- Ag2CuSn (Pmmn), (100) surface, 4.7 Å film: DFT-PBEsol density of states within about 0.2 eV of the Fermi energy 0.515 states/eV per atom
- Li<sub>2</sub>FeNiO<sub>4</sub> (I-4m2, #119): DFT (LDA) density of states within about 0.2 eV of the Fermi energy 0.691 states/eV per atom, spin polarisation near the Fermi level -57.64 %, highest spin moment of any atom 2.132 Bohr magnetons
- Ag<sub>2</sub>In<sub>3</sub> (P-3m1, #164): AM05 density of states within about 0.2 eV of the Fermi energy 0.392 states/eV per atom
- B20 NiSi (P213), (001) surface, 8.9 Å film: DFT (LDA) density of states within about 0.2 eV of the Fermi energy 0.318 states/eV per atom